## the aqueous reaction HF + SiH2(OH)(SiH3) → SiH2F(SiH3) + H2O, undissociated molecules at 1 mol/L in pure water, no explicit solvent
LC-ωPBE-D3(BJ)/SMD//B3LYP-D4 results
remark: checked against only a few measurements; the continuum hydrates HF too weakly
Gibbs energy of reaction at 25 °C: -30.9 kJ/mol